Calculations on gaseous AlBr3(thf) (name: tribromo(tetrahydrofuran)aluminium) with G0W0@ωB97X-D3(BJ)//ωB97X-D3(BJ) yield a binding energy of occupied level 1, counted from the highest, with levels of like energy grouped of 10.0 eV.
With G0W0@ωB97X-D3(BJ)//ωB97X-D3(BJ), we obtain for gaseous HfCp(NMe2)2 (name: (cyclopentadienyl)bis(dimethylamido)hafnium) (remark: not checked against measurements) a binding energy of occupied level 1, counted from the highest, with levels of like energy grouped of 5.4 eV, a binding energy of occupied level 2, counted from the highest, with levels of like energy grouped of 7.9 eV, a binding energy of occupied level 3, counted from the highest, with levels of like energy grouped of 8.2 eV, a binding energy of occupied level 4, counted from the highest, with levels of like energy grouped of 8.9 eV, a binding energy of occupied level 5, counted from the highest, with levels of like energy grouped of 9.1 eV and a binding energy of occupied level 6, counted from the highest, with levels of like energy grouped of 11.0 eV.
Calculations on gaseous La(NH2)(OiPr)2 (name: amidodiisopropoxolanthanum) with G0W0@ωB97X-D3(BJ)//ωB97X-D3(BJ) (remark: not checked against measurements) yield a binding energy of occupied level 1, counted from the highest, with levels of like energy grouped of 8.5 eV, a binding energy of occupied level 2, counted from the highest, with levels of like energy grouped of 9.2 eV, a binding energy of occupied level 3, counted from the highest, with levels of like energy grouped of 9.4 eV, a binding energy of occupied level 4, counted from the highest, with levels of like energy grouped of 9.6 eV, a binding energy of occupied level 5, counted from the highest, with levels of like energy grouped of 11.1 eV and a binding energy of occupied level 6, counted from the highest, with levels of like energy grouped of 12.4 eV.
With G0W0@ωB97X-D3(BJ)//ωB97X-D3(BJ), we obtain for gaseous Si(vinyl)4 (name: tetravinylsilane) a binding energy of occupied level 1, counted from the highest, with levels of like energy grouped of 9.9 eV, a binding energy of occupied level 2, counted from the highest, with levels of like energy grouped of 10.2 eV, a binding energy of occupied level 3, counted from the highest, with levels of like energy grouped of 11.2 eV, a binding energy of occupied level 4, counted from the highest, with levels of like energy grouped of 13.2 eV, a binding energy of occupied level 5, counted from the highest, with levels of like energy grouped of 14.0 eV and a binding energy of occupied level 6, counted from the highest, with levels of like energy grouped of 14.9 eV.
Calculations on gaseous Sn(OMe)4 (name: tetramethoxotin) with G0W0@ωB97X-D3(BJ)//ωB97X-D3(BJ) yield a binding energy of occupied level 1, counted from the highest, with levels of like energy grouped of 10.7 eV.
Calculations on gaseous InMe(PH3) (name: methyl(phosphine)indium) with G0W0@ωB97X-D3(BJ)//ωB97X-D3(BJ) yield a binding energy of occupied level 1, counted from the highest, with levels of like energy grouped of 7.2 eV.
Calculations on gaseous IrMeCl (name: chloro(methyl)iridium) with G0W0@ωB97X-D3(BJ)//ωB97X-D3(BJ) (remark: not checked against measurements; a ground state's spin is unsure) yield a binding energy of occupied level 1, counted from the highest, with levels of like energy grouped of 8.7 eV, a binding energy of occupied level 2, counted from the highest, with levels of like energy grouped of 8.8 eV, a binding energy of occupied level 3, counted from the highest, with levels of like energy grouped of 9.2 eV, a binding energy of occupied level 4, counted from the highest, with levels of like energy grouped of 9.2 eV, a binding energy of occupied level 5, counted from the highest, with levels of like energy grouped of 9.2 eV and a binding energy of occupied level 6, counted from the highest, with levels of like energy grouped of 9.7 eV.
Calculations on gaseous SeHMe (name: hydrido(methyl)selenium) with G0W0@ωB97X-D3(BJ)//ωB97X-D3(BJ) yield a binding energy of occupied level 1, counted from the highest, with levels of like energy grouped of 8.9 eV, a binding energy of occupied level 2, counted from the highest, with levels of like energy grouped of 11.7 eV, a binding energy of occupied level 3, counted from the highest, with levels of like energy grouped of 13.3 eV and a binding energy of occupied level 4, counted from the highest, with levels of like energy grouped of 15.2 eV.
Calculations on gaseous In(NMe2)3 (name: tris(dimethylamido)indium) with G0W0@ωB97X-D3(BJ)//ωB97X-D3(BJ) yield a binding energy of occupied level 1, counted from the highest, with levels of like energy grouped of 7.7 eV.
Calculations on gaseous SiH2(iBu) (name: dihydrido(isobutyl)silicon) with G0W0@ωB97X-D3(BJ)//ωB97X-D3(BJ) (remark: not checked against measurements) yield a binding energy of occupied level 1, counted from the highest, with levels of like energy grouped of 8.2 eV, a binding energy of occupied level 2, counted from the highest, with levels of like energy grouped of 11.0 eV, a binding energy of occupied level 3, counted from the highest, with levels of like energy grouped of 11.8 eV, a binding energy of occupied level 4, counted from the highest, with levels of like energy grouped of 12.0 eV, a binding energy of occupied level 5, counted from the highest, with levels of like energy grouped of 12.3 eV and a binding energy of occupied level 6, counted from the highest, with levels of like energy grouped of 12.5 eV.
Calculations on gaseous NbMe2 (name: dimethylniobium) with G0W0@ωB97X-D3(BJ)//ωB97X-D3(BJ) (remark: not checked against measurements) yield a binding energy of occupied level 1, counted from the highest, with levels of like energy grouped of 7.0 eV, a binding energy of occupied level 2, counted from the highest, with levels of like energy grouped of 7.2 eV, a binding energy of occupied level 3, counted from the highest, with levels of like energy grouped of 7.3 eV, a binding energy of occupied level 4, counted from the highest, with levels of like energy grouped of 9.3 eV, a binding energy of occupied level 5, counted from the highest, with levels of like energy grouped of 9.5 eV and a binding energy of occupied level 6, counted from the highest, with levels of like energy grouped of 10.0 eV.
With G0W0@ωB97X-D3(BJ)//ωB97X-D3(BJ), we obtain for gaseous SiMe3(acac) (name: (acetylacetonato)trimethylsilane) a binding energy of occupied level 1, counted from the highest, with levels of like energy grouped of 9.0 eV, a binding energy of occupied level 2, counted from the highest, with levels of like energy grouped of 9.3 eV, a binding energy of occupied level 3, counted from the highest, with levels of like energy grouped of 11.1 eV, a binding energy of occupied level 4, counted from the highest, with levels of like energy grouped of 11.2 eV, a binding energy of occupied level 5, counted from the highest, with levels of like energy grouped of 12.0 eV and a binding energy of occupied level 6, counted from the highest, with levels of like energy grouped of 12.6 eV.
Calculations on gaseous AlCpCl2 (name: dichloro(cyclopentadienyl)aluminium) with G0W0@ωB97X-D3(BJ)//ωB97X-D3(BJ) yield a binding energy of occupied level 1, counted from the highest, with levels of like energy grouped of 9.6 eV.
Calculations on gaseous FeMe (name: methyliron) with G0W0@ωB97X-D3(BJ)//ωB97X-D3(BJ) (remark: not checked against measurements) yield a binding energy of occupied level 1, counted from the highest, with levels of like energy grouped of 6.6 eV, a binding energy of occupied level 2, counted from the highest, with levels of like energy grouped of 7.5 eV, a binding energy of occupied level 3, counted from the highest, with levels of like energy grouped of 8.5 eV, a binding energy of occupied level 4, counted from the highest, with levels of like energy grouped of 9.8 eV, a binding energy of occupied level 5, counted from the highest, with levels of like energy grouped of 9.8 eV and a binding energy of occupied level 6, counted from the highest, with levels of like energy grouped of 10.7 eV.
With G0W0@ωB97X-D3(BJ)//ωB97X-D3(BJ), we obtain for gaseous GaH(NMe2) (name: (dimethylamido)hydridogallium) (remark: not checked against measurements) a binding energy of occupied level 1, counted from the highest, with levels of like energy grouped of 7.9 eV, a binding energy of occupied level 2, counted from the highest, with levels of like energy grouped of 8.5 eV, a binding energy of occupied level 3, counted from the highest, with levels of like energy grouped of 11.0 eV, a binding energy of occupied level 4, counted from the highest, with levels of like energy grouped of 11.6 eV, a binding energy of occupied level 5, counted from the highest, with levels of like energy grouped of 13.2 eV and a binding energy of occupied level 6, counted from the highest, with levels of like energy grouped of 13.3 eV.
Calculations on gaseous MoO2F (name: fluorodioxomolybdenum) with G0W0@ωB97X-D3(BJ)//ωB97X-D3(BJ) (remark: not checked against measurements) yield a binding energy of occupied level 1, counted from the highest, with levels of like energy grouped of 9.9 eV, a binding energy of occupied level 2, counted from the highest, with levels of like energy grouped of 12.1 eV, a binding energy of occupied level 3, counted from the highest, with levels of like energy grouped of 12.9 eV, a binding energy of occupied level 4, counted from the highest, with levels of like energy grouped of 13.3 eV, a binding energy of occupied level 5, counted from the highest, with levels of like energy grouped of 14.1 eV and a binding energy of occupied level 6, counted from the highest, with levels of like energy grouped of 14.6 eV.
Calculations on gaseous TaI2 (name: tantalum diiodide) with G0W0@ωB97X-D3(BJ)//ωB97X-D3(BJ) (remark: not checked against measurements; a ground state's spin is unsure) yield a binding energy of occupied level 1, counted from the highest, with levels of like energy grouped of 7.8 eV, a binding energy of occupied level 2, counted from the highest, with levels of like energy grouped of 8.7 eV, a binding energy of occupied level 3, counted from the highest, with levels of like energy grouped of 10.2 eV, a binding energy of occupied level 4, counted from the highest, with levels of like energy grouped of 10.6 eV, a binding energy of occupied level 5, counted from the highest, with levels of like energy grouped of 10.6 eV and a binding energy of occupied level 6, counted from the highest, with levels of like energy grouped of 12.4 eV.
Calculations on gaseous OsCp (name: (cyclopentadienyl)osmium) with G0W0@ωB97X-D3(BJ)//ωB97X-D3(BJ) (remark: not checked against measurements; a structure keeps a stray imaginary mode) yield a binding energy of occupied level 1, counted from the highest, with levels of like energy grouped of 6.0 eV, a binding energy of occupied level 2, counted from the highest, with levels of like energy grouped of 7.8 eV, a binding energy of occupied level 3, counted from the highest, with levels of like energy grouped of 8.1 eV, a binding energy of occupied level 4, counted from the highest, with levels of like energy grouped of 10.7 eV, a binding energy of occupied level 5, counted from the highest, with levels of like energy grouped of 13.9 eV and a binding energy of occupied level 6, counted from the highest, with levels of like energy grouped of 14.1 eV.
With G0W0@ωB97X-D3(BJ)//ωB97X-D3(BJ), we obtain for gaseous MgCpBr (name: bromo(cyclopentadienyl)magnesium) a binding energy of occupied level 1, counted from the highest, with levels of like energy grouped of 9.3 eV.
With G0W0@ωB97X-D3(BJ)//ωB97X-D3(BJ), we obtain for gaseous AlMe(NH3) (name: ammine(methyl)aluminium) a binding energy of occupied level 1, counted from the highest, with levels of like energy grouped of 6.6 eV.
Calculations on gaseous As(SH)2 (name: bis(sulfanyl)arsenic) with G0W0@ωB97X-D3(BJ)//ωB97X-D3(BJ) (remark: not checked against measurements) yield a binding energy of occupied level 1, counted from the highest, with levels of like energy grouped of 7.7 eV, a binding energy of occupied level 2, counted from the highest, with levels of like energy grouped of 9.7 eV, a binding energy of occupied level 3, counted from the highest, with levels of like energy grouped of 10.1 eV, a binding energy of occupied level 4, counted from the highest, with levels of like energy grouped of 10.4 eV, a binding energy of occupied level 5, counted from the highest, with levels of like energy grouped of 10.7 eV and a binding energy of occupied level 6, counted from the highest, with levels of like energy grouped of 10.8 eV.
Calculations on gaseous WOCl4(PMe3) (name: tetrachlorooxo(trimethylphosphine)tungsten) with G0W0@ωB97X-D3(BJ)//ωB97X-D3(BJ) (remark: not checked against measurements) yield a binding energy of occupied level 1, counted from the highest, with levels of like energy grouped of 9.9 eV, a binding energy of occupied level 2, counted from the highest, with levels of like energy grouped of 10.1 eV, a binding energy of occupied level 3, counted from the highest, with levels of like energy grouped of 10.6 eV, a binding energy of occupied level 4, counted from the highest, with levels of like energy grouped of 11.0 eV, a binding energy of occupied level 5, counted from the highest, with levels of like energy grouped of 11.1 eV and a binding energy of occupied level 6, counted from the highest, with levels of like energy grouped of 11.3 eV.
With G0W0@ωB97X-D3(BJ)//ωB97X-D3(BJ), we obtain for gaseous SbHF (name: fluorohydridoantimony) (remark: not checked against measurements) a binding energy of occupied level 1, counted from the highest, with levels of like energy grouped of 8.8 eV, a binding energy of occupied level 2, counted from the highest, with levels of like energy grouped of 10.9 eV, a binding energy of occupied level 3, counted from the highest, with levels of like energy grouped of 11.3 eV, a binding energy of occupied level 4, counted from the highest, with levels of like energy grouped of 14.2 eV, a binding energy of occupied level 5, counted from the highest, with levels of like energy grouped of 14.3 eV and a binding energy of occupied level 6, counted from the highest, with levels of like energy grouped of 14.7 eV.
With G0W0@ωB97X-D3(BJ)//ωB97X-D3(BJ), we obtain for gaseous BMe2(dmae) (name: (2-dimethylaminoethoxy)dimethylborane) a binding energy of occupied level 1, counted from the highest, with levels of like energy grouped of 8.9 eV, a binding energy of occupied level 2, counted from the highest, with levels of like energy grouped of 10.4 eV, a binding energy of occupied level 3, counted from the highest, with levels of like energy grouped of 10.8 eV, a binding energy of occupied level 4, counted from the highest, with levels of like energy grouped of 11.0 eV, a binding energy of occupied level 5, counted from the highest, with levels of like energy grouped of 12.5 eV and a binding energy of occupied level 6, counted from the highest, with levels of like energy grouped of 12.9 eV.